Simulation summary

crystal  space group  system  theory  remark  result
amorphous ternary oxide containing indium and gallium in a mole ratio of 1 to 2  -  O atom (neighbours Ga at 1.91 Å (which has 4 O), Ga at 1.92 Å (4 O), In at 2.26 Å (5 O); 1.64 Å from the defect) at an O vacancy (charge +2; the missing O was bonded to 3 Ga; nearest metals Ga at 1.9 Å, Ga at 2.1 Å, Ga at 2.4 Å, Ga at 3.1 Å and In at 3.3 Å)  r2SCAN with a full core hole  such values missed their lab check; a learned potential made the glass  O K-edge XAS onset shift vs. the same atom in the defect-free structure 0.82 eV; O K-edge absorption centroid shift relative to the same atom without the defect -0.05 eV
amorphous In-Zn oxide (In:Zn = 1:3)  -  O atom (bonded to 4 Zn; 2.81 Å from the defect) at an O vacancy holding two H (charge +2; as one H on metal and a hydroxyl; the missing O was bonded to 4 Zn; nearest metals Zn at 1.9 Å, Zn at 1.9 Å, Zn at 2.1 Å, Zn at 3.2 Å and Zn at 3.4 Å)  LAK on r2SCAN geometries  such values missed their lab check; a learned potential made the glass  ¹⁷O QCC (C_Q) -2.44 MHz
alpha-cristobalite SiO₂ (101) surface carrying 4.9 × 10¹⁴ single silanols/cm²  -  band of the O-H stretch of hydrogen-bonded OH bonded to Ge (the higher in wavenumber of 2 such; one mode per cell) at the reacting site before the step Ge-O-H* + Hf(NMe2)4 → Ge-O-Hf(NMe2)3* + HNMe2 (earlier: GeCl4 binds at O-H and loses Cl as HCl, then H2O replaces the grafted group's Cl with OH, releasing HCl (three times)), 1.6 nm² surface cell  rev-vdW-DF2  such values missed their lab check in r2SCAN+rVV10  harmonic vibrational wavenumber ν̃ 3367 cm-1
diamond cubic Si  Fd-3m  interstitial N  DD-RSH-CAM  a lower state may be missing; unreliable, as a larger cell changes the relaxation energy greatly; this method missed its lab check on levels  Franck–Condon relaxation energy on electron trapping by the +1 charge state 0.29 eV
acid hydrolysis of the Si–O bond in the SiO₂ cluster model SiF₃-OSiH₃ by aqueous H₃O⁺  -  1 further explicit water, etchant at 1 mol/L, associative path  PBE0-D3(BJ)/SMD//B3LYP-D4  this method missed its lab check; with so few waters the barrier may be far off  activation free energy at 25 °C (largest rise from the reactants or any earlier minimum) 109.6 kJ mol⁻¹; log10 of the reaction rate per bond in 1/s from the Eyring equation at 25 °C with 1 M etchant -6.4
Sn at the Σ3 (112)[1-10] symmetric tilt grain boundary (coherent twin) in bcc W  -  substituting for W, 1.36 solute atoms per nm²  LAK + Landauer transport  the same calculation in r2SCAN missed its lab check on pure metals' clean boundaries; the functionals differ widely on the added resistance; may not be converged  increase in resistance-area product over the clean boundary 0.33 fΩ m²; area-normalized resistance 1.43 fΩ m²; mean electron reflectivity 51.2 %; G/A (Landauer) 0.3571 ×10¹⁵ S/m²
reaction TiCpCl3* + H* → TiCl3* + CpH* on Si/Ti-terminated Ti5Si3(0001)  -  -  harmonic transition-state theory on rev-vdW-DF2  this method missed its lab check on barriers; the program warned about an electronic state; a much lower path may exist; DFT didn't follow the whole path  log10 of the forward rate constant in s⁻¹ at 200 °C, per site at unit coverages -14.2; log10 of the forward rate constant in s⁻¹ at 300 °C, per site at unit coverages -9.4; log10 of the forward rate constant in s⁻¹ at 400 °C, per site at unit coverages -6.0; base-10 logarithm of the per-site reverse rate constant in s⁻¹ at 300 °C and unit coverages -13.8
ordered GeSe₀.₂₅S₀.₇₅  P-1  Bi(Se), ordered alloy  DD-RSH-CAM  a charge may not be stable; this method missed its lab check on levels  zero-phonon energy for electron capture at a centre of charge 0 1.01 eV; Franck–Condon relaxation energy on electron trapping by the 0 charge state 0.25 eV; average vibrational quantum for electron capture by a centre of charge 0 18 meV; lower limit on the Huang–Rhys factor for electron capture by a center of charge 0 14.2; configuration-coordinate crossing-point barrier for electron capture by the 0 charge state 0.56 eV; peak emission energy Eem for electron capture at charge 0 (if radiative) 0.76 eV